Computed values

Formula & Functional & Remark & Calculated Tauc bandgap Eg [eV] & Index of refraction at 633 nm \\
\hline
melt-quenched amorphous Si19.7Zn11.5Zr5.9O62.8 & r²SCAN with HSE06's shift & a learned potential made the glass & 5.336 & 1.704 \\
amorphous Si78B22 oxynitride with 58% N & r²SCAN with HSE06's shift & a learned potential made the glass & 4.582 & 1.777 \\